First-principles data

HSE predicts that C on O's site next to S on O's site in monoclinic HfO2 (space group P21/c) (in its lowest form at each charge) (remark: the supercell may bias an open shell's anisotropy; not checked against measurements) has a strain derivative of the defect formation energy, dE_f/dε, for biaxial tension in the (001) plane, q = +1, E_F at the VBM of -237 meV/% and a linear coefficient of E_f(ε) for uniaxial stress in the [100] direction, ε > 0 in tension, charge state +1, ε_F at the VBM of -47 meV/%. DD-r²SCAN gives Mg on Al's site next to a vacancy of Al in α-Al2O3 (space group R-3c) (in its lowest form at each charge) (remark: the pair may not be bound; the supercell may bias an open shell's anisotropy; not checked against measurements) a strain derivative of the defect formation energy, dE_f/dε, for biaxial tension in the (001) plane, q = -2, E_F at the VBM of -353 meV/%, a lowest slope of formation energy vs. tensile strain among defect orientations, uniaxial stress along [100], charge -2, Fermi level at the valence band maximum of -148 meV/% and a maximum strain derivative of the defect formation energy over orientations, uniaxial tension along [100], charge state -2, Fermi level at the VBM of -106 meV/%. r²SCAN gives a complex of Ge at the La position and an O self-interstitial in hexagonal lanthanum sesquioxide (in its lowest form at each charge) (remark: the supercell may bias an open shell's anisotropy; not checked against measurements) a strain derivative of the defect formation energy, dE_f/dε, for biaxial tension in the (001) plane, q = +2, E_F at the VBM of 225 meV/%, a lowest slope of formation energy vs. tensile strain among defect orientations, uniaxial stress along [100], charge +2, Fermi level at the valence band maximum of -22 meV/% and a maximum strain derivative of the defect formation energy over orientations, uniaxial tension along [100], charge state +2, Fermi level at the VBM of 87 meV/%. DD-r²SCAN gives a complex of Ti at the Zr position and an O-site vacancy in monoclinic zirconium(IV) oxide (space group P21/c, #14) (in its lowest form at each charge) (remark: the supercell may bias an open shell's anisotropy; not checked against measurements) a strain derivative of the defect formation energy, dE_f/dε, for biaxial tension in the (001) plane, q = +1, E_F at the VBM of 89 meV/% and a linear coefficient of E_f(ε) for uniaxial stress in the [100] direction, ε > 0 in tension, charge state +1, ε_F at the VBM of 35 meV/%. HSE predicts that a complex of Fe at the Ga position and Ge at the Ga position in monoclinic gallium sesquioxide (in its lowest form at each charge) (remark: the supercell may bias an open shell's anisotropy; not checked against measurements) has a rate of change of formation energy with (001) in-plane biaxial tensile strain at charge 0 of -74 meV/% and a formation energy change per unit tensile strain under [100] uniaxial stress, defect charge 0 of -18 meV/%. HSE gives Tc at the Sn position in rutile tin(IV) oxide (in its lowest form at each charge) (remark: the supercell may bias an open shell's anisotropy; not checked against measurements) a strain derivative of the defect formation energy, dE_f/dε, for biaxial tension in the (001) plane, q = +1, E_F at the VBM of 85 meV/% and a linear coefficient of E_f(ε) for uniaxial stress in the [100] direction, ε > 0 in tension, charge state +1, ε_F at the VBM of 18 meV/%. DD-r²SCAN gives a complex of F at the O position and a La-site vacancy in rhombohedral lanthanum aluminium oxide (space group R-3c, #167) (in its lowest form at each charge) (remark: rough, as the host's stress is far from linear; the supercell may bias an open shell's anisotropy; not checked against measurements) a strain derivative of the defect formation energy, dE_f/dε, for biaxial tension in the (001) plane, q = -1, E_F at the VBM of 21 meV/%, a lowest slope of formation energy vs. tensile strain among defect orientations, uniaxial stress along [100], charge -1, Fermi level at the valence band maximum of -31 meV/% and a maximum strain derivative of the defect formation energy over orientations, uniaxial tension along [100], charge state -1, Fermi level at the VBM of 45 meV/%. HSE gives B on Si's site next to N on O's site in α-quartz SiO2 (space group P3221) (in its lowest form at each charge) (remark: the spin is unsure; the supercell may bias an open shell's anisotropy; not checked against measurements) a rate of change of formation energy with (001) in-plane biaxial tensile strain at charge 0 of 26 meV/%, a rate of change of the formation energy with uniaxial-stress tensile strain along [100], q = 0, lowest value over orientations of 3 meV/% and a dE_f/dε for uniaxial stress ∥ [100] (ε > 0 in tension, q = 0, max. over orientations) of 30 meV/%.